Computed values

(112)[1-10] symmetric tilt grain boundary in C11b MoSi2, tension ⊥ GB, T = 0 K, fixed lateral cell, 42-site bicrystal, min. width 4.5 Å, GB–GB distance 14 Å, E_cut 450 eV, ε vs. clean bicrystal length, tension > 0; RPBE; σ_n at ε = 0% 0.1 GPa; σ_n at ε = 3% 9.9 GPa; σ_n at ε = 6% 17.1 GPa; σ_n at ε = 9% 21.4 GPa; σ_n at ε = 10.5% 22.5 GPa; σ_n at ε = 11.25% 22.8 GPa
perfect crystal of hcp Ru, stretched perpendicular to the (101̄5) plane at 0 K, zero lateral and shear strain, smallest unit cell, which cannot slip, positive values tensile; RPBE; σ_n at ε = 0% -0.2 GPa; σ_n at ε = 3% 15.5 GPa; σ_n at ε = 6% 27.3 GPa; σ_n at ε = 9% 35.7 GPa; σ_n at ε = 12% 37.7 GPa; σ_n at ε = 12.75% 36.3 GPa
fcc Cu Σ5(210)[001] symmetric tilt grain boundary with substitutional Se, GB doped with 1 Se per 0.14 nm², tension along z (GB normal) at 0 K, ε_xx = ε_yy = 0, 30-site bicrystal, min. width 3.6 Å, inter-GB distance 12 Å, ε_zz referred to the undoped bicrystal length, σ_zz > 0 for tension; PBEsol; σ_n at ε = 0% -6.8 GPa; σ_n at ε = 3% -1.1 GPa; σ_n at ε = 6% 3.3 GPa; σ_n at ε = 9% 7.4 GPa; σ_n at ε = 10.5% 8.9 GPa
a perfect crystal of bcc W, pulled normal to (112) at 0 K with the lateral lattice held and no shear, in its smallest cell, which allows no slip, tension positive; RPBE; σ_n at ε = 18% 42.1 GPa; σ_n at ε = 21% 44.0 GPa; σ_n at ε = 24% 45.3 GPa; σ_n at ε = 27% 46.1 GPa; σ_n at ε = 30% 46.5 GPa; σ_n at ε = 33% 46.7 GPa
the Σ3 (111)[1-10] symmetric tilt grain boundary in CsCl-type RuAl, pulled along its normal at 0 K with the lateral lattice held, 28-site bicrystal 4.2 Å across at its narrowest with boundaries 12 Å apart, 450 eV cutoff, strain counted from the clean bicrystal's length, tension positive; PBEsol; σ_n at ε = 18% 29.5 GPa; σ_n at ε = 18.75% 29.6 GPa
Cd occupying Al lattice sites at the Σ7 (321)[1̄11] symmetric tilt grain boundary in fcc Al, GB doped with 1 Cd per 0.30 nm², tension along z (GB normal) at 0 K, ε_xx = ε_yy = 0, 52-site bicrystal, min. width 4.9 Å, inter-GB distance 14 Å, ε_zz referred to the undoped bicrystal length, σ_zz > 0 for tension; r2SCAN; σ_n at ε = 13.5% 5.6 GPa; σ_n at ε = 18% 6.0 GPa; σ_n at ε = 21% 6.9 GPa
interstitial N at the Σ5 (310)[001] symmetric tilt grain boundary in bcc Mo, one N atom per 0.31 nm² of boundary, pulled along its normal at 0 K with the lateral lattice held, 52-site bicrystal 5.2 Å across at its narrowest with boundaries 13 Å apart, strain counted from the clean bicrystal's length, tension positive; PBEsol (remark: a rearranged structure's, as it has already given way in part); σ_n at ε = 9% 22.6 GPa; σ_n at ε = 12% 28.6 GPa; σ_n at ε = 12.75% 29.4 GPa; σ_n at ε = 13.5% 24.1 GPa
Zr substituting for Ni at the Σ9 (221)[1-10] symmetric tilt grain boundary in CsCl-type NiAl, GB doped with 1 Zr per 0.25 nm², tension along z (GB normal) at 0 K, ε_xx = ε_yy = 0, 56-site bicrystal, min. width 4.0 Å, inter-GB distance 14 Å, ε_zz referred to the undoped bicrystal length, σ_zz > 0 for tension; RPBE (remark: a lower structure of the boundary may exist; not fully relaxed; a rearranged structure's, as it has already given way in part); σ_n at ε = 27% 10.7 GPa